Computed values

rhombohedral Yb2Zn17 (R-3m, no. 166) / r2SCAN / wavelength (dip in reflectance): 600 nm / reflectance (dip in reflectance): 60 %
tetragonal ScZr5Ru4 (P4/mmm, no. 123) / r2SCAN / wavelength (dip in reflectance): 440 nm / reflectance (dip in reflectance): 48 %
tetragonal ZrRh4Zn2Sn (P4/mmm, no. 123) / r2SCAN / wavelength (dip in reflectance): 700 nm / reflectance (dip in reflectance): 48 %
monoclinic Sn4BiSbTe2 (P2/m, no. 10) / r2SCAN+rVV10 / wavelength (dip in reflectance): 660 nm / reflectance (dip in reflectance): 73 %